{"formula": "ZnO (hexagonal, P63mc) with 6.25% Bi occupancy on the Zn site (2.6×10²¹ cm⁻³)", "case": "neutral dopants in a periodic supercell, undoped r2SCAN lattice parameters, without SOC", "xc": "LAK on r²SCAN geometries", "remark": "not checked against measurements", "E_F − E_CBM of the pure host at equal electron concentration with a homogeneous compensating background charge [eV]": 1.746}
{"formula": "AlP (F-43m) with Te replacing 3.12% of the P atoms (7.6×10²⁰ cm⁻³)", "case": "neutral dopants in a periodic supercell, undoped r2SCAN lattice parameters, without SOC", "xc": "LAK on r²SCAN geometries", "remark": "not checked against measurements", "E_F − E_CBM of the pure host at equal electron concentration with a homogeneous compensating background charge [eV]": 0.324}
{"formula": "rutile GeO2 (P42/mnm) containing 2.2×10²¹ cm⁻³ substitutional Ta on Ge sites (6.25% site fraction)", "case": "neutral dopants in a periodic supercell, undoped r2SCAN lattice parameters, without SOC", "xc": "DFT-r2SCAN", "remark": "not checked against measurements; dopant states pin the Fermi level, so the carrier count is an estimate", "E_F − E_C [eV]": 0.368}
{"formula": "α-Ga2O3 (R-3c) doped with F on 2.08% of the O sites (1.3×10²¹ cm⁻³)", "case": "neutral dopants in a periodic supercell, undoped r2SCAN lattice parameters, without SOC", "xc": "TASK on r²SCAN geometries", "remark": "not checked against measurements", "E_F − E_C [eV]": 1.202}
{"formula": "heavily silicon-doped GaSb (F-43m, 1.1×10²¹ dopant atoms/cm³ on 6.25% of the gallium sites)", "case": "neutral dopants in a periodic supercell, lattice constants fixed at the undoped r2SCAN+rVV10 values, without SOC", "xc": "TASK on r²SCAN geometries", "remark": "not checked against measurements", "ε_F − ε_c for rigid undoped-host bands at matched electron concentration [eV]": 0.700, "g(E_F) of the undoped host in the rigid-band model at equal electron concentration [per eV per cm³]": 5.5e+21}
{"formula": "rutile GeO2 (P42/mnm) with Sb on 2.08% of the Ge sites (7.5×10²⁰ cm⁻³)", "case": "periodic array of neutral dopants, at the undoped r2SCAN lattice, no spin-orbit coupling", "xc": "TASK on r²SCAN geometries", "remark": "not checked against measurements", "ε_F − ε_c for rigid undoped-host bands at matched electron concentration [eV]": 0.834, "g(E_F) of the undoped host in the rigid-band model at equal electron concentration [per eV per cm³]": 1.6e+21}
{"formula": "rutile GeO2 (P42/mnm) containing 2.2×10²¹ cm⁻³ substitutional Cl on O sites (3.12% site fraction)", "case": "neutral dopants in a periodic supercell, undoped r2SCAN lattice parameters, without SOC", "xc": "LAK on r²SCAN geometries", "remark": "not checked against measurements", "ε_F − ε_c for rigid undoped-host bands at matched electron concentration [eV]": 1.546, "g(E_F) of the undoped host in the rigid-band model at equal electron concentration [per eV per cm³]": 3e+21}
{"formula": "Zn2SnO4 (P4122) with 6.25% of the Zn sites occupied by In (1.5×10²¹ cm⁻³)", "case": "r2SCAN cell dimensions of the dopant-free crystal, periodic neutral dopants on 6-coordinate sites with O ligands, local point group 2, spin-orbit effects excluded", "xc": "HSE06 on r²SCAN geometries", "remark": "not checked against measurements; another form is close in energy, and other methods may prefer it", "E_F − E_CBM of the pure host at equal electron concentration with a homogeneous compensating background charge [eV]": 1.439}
{"formula": "cubic ZnS (F-43m) with Al on 3.12% of the Zn sites (8.0×10²⁰ cm⁻³)", "case": "periodic array of neutral dopants, at the undoped r2SCAN lattice, no spin-orbit coupling", "xc": "TASK on r²SCAN geometries", "remark": "not checked against measurements; the sampled k-points may miss some valleys", "E_F − E_CBM of the pure host at equal electron concentration with a homogeneous compensating background charge [eV]": 0.868}
{"formula": "Zn2SnO4 (P4122) with Ga on 6.25% of the Zn sites (1.5×10²¹ cm⁻³)", "case": "periodic array of neutral dopants, site beside 6 O, at the undoped r2SCAN lattice, site symmetry 2, no spin-orbit coupling", "xc": "LAK on r²SCAN geometries", "remark": "not checked against measurements; another form is close in energy, and other methods may prefer it", "E_F − E_C [eV]": 1.366}
{"formula": "GaP (F-43m) with Se replacing 1.56% of the P atoms (3.9×10²⁰ cm⁻³)", "case": "neutral dopants in a periodic supercell, undoped r2SCAN lattice parameters, without SOC", "xc": "DFT-r2SCAN", "remark": "not checked against measurements; the sampled k-points may miss some valleys", "E_F − E_CBM of the pure host at equal electron concentration with a homogeneous compensating background charge [eV]": 0.141}
{"formula": "heavily tellurium-doped GaP (F-43m, 1.5×10²¹ dopant atoms/cm³ on 6.25% of the phosphorus sites)", "case": "neutral dopants in a periodic supercell, undoped r2SCAN lattice parameters, without SOC", "xc": "LAK on r²SCAN geometries", "remark": "not checked against measurements", "ε_F − ε_c for rigid undoped-host bands at matched electron concentration [eV]": 0.308, "g(E_F) of the undoped host in the rigid-band model at equal electron concentration [per eV per cm³]": 9.9e+21}